InP (F-43m) with Sc on 3.12% of the In sites (6.1×10²⁰ cm⁻³), periodic array of neutral dopants, at the undoped r2SCAN+rVV10 lattice, site symmetry -43m by r2SCAN (remark: not checked against measurements) => mean nearest-neighbor distance of Sc 2.549 Å, displacement of Sc from the lattice site 0.00 Å, mean nearest-neighbor distance of the replaced atom in the undoped host 2.549 Å